- bare monoclinic-phase HfO2 (-111) substrate, surface O atom (bonded to 2 Hf, and to Nb of the adsorbate; 0.2 Å above the adsorbate-free surface's top heavy atom) beside reacted NbCl5 (split into Cl4Nb (on Hf and O) and Cl (on Hf)), surface concentration Γ = 0.76 nm⁻²: r²SCAN ΔSCF on r²SCAN+rVV10 geometries (remark: its lab check passed, but had no case like this; other products may be lower) E_B(O 1s) (adsorbate-free surface E_vac = 0, calibrated to one experimental line) 536.15 eV, ΔBE(O 1s) vs. the substrate peak 0.66 eV, initial-state term of ΔE_B(O 1s) relative to the substrate line 0.96 eV, O 1s core-level shift from the substrate line (final-state part only) -0.30 eV